DFT results

Compound	System	Theory	Remark	Excess energy over the bulk monoclinic (P21/c) polymorph and free H2O molecules at 0 K [meV per cation]
a free-standing (011) film of 8 cation layers cut from monoclinic (P21/c) HfO2	with 3 H2O taken up on each face per 37 Å² cell	PBEsol on r2SCAN+rVV10 geometries	not checked against measurements	-76.5
free-standing (010) slab of nonpolar orthorhombic (Pbcn) Hf0.5Zr0.5O2 with 6 cation layers	indices in the a, b, c = 4.9, 5.7, 5.2 Å setting, Hf/Zr alternating plane by plane, after adsorption of 2 H2O per side per 26 Å² cell	PBEsol on r2SCAN+rVV10 geometries	not checked against measurements; it may have no barrier to the lower form; only metastable	95.9
free-standing (001) slab of nonpolar orthorhombic (Pbcn) ZrO2 with 6 cation layers	reference cell for hkl: 5.0 × 5.6 × 5.2 Å, adsorbate loading per face: 1 H2O per 28 Å²	r2SCAN on r2SCAN+rVV10 geometries	not checked against measurements; the Pbcn crystal isn't quite a minimum; it may have no barrier to the lower form; only metastable	353.1